Simulation summary

At the EAM (force field) level, C15 Au₂Pb (biaxial ε∥ = -0.8%, (001) plane) (remark: without LO-TO splitting) shows a highest phonon wavenumber at q = 0 (without LO–TO splitting) of 130 1/cm.
At the DFT (LDA) level, a sheet of GeSSe (-2.4% uniaxial strain in its plane, at right angles to a shortest lattice vector) shows a frequency of the lowest Γ-point optical mode (negative values denote imaginary frequencies) of 124.9 1/cm.
At the DFT-PBE level, a two-dimensional crystal of ZrMoS₄ shows an electronic density of states near the Fermi level (within about 0.2 eV) of 0.561 states/eV per atom.
At the PET-MAD-S 1.6 (machine-learned potential) level, Rb4Ca3CdCl12 [Im-3m] shows a mean atomic volume of 30.3 A^3/atom.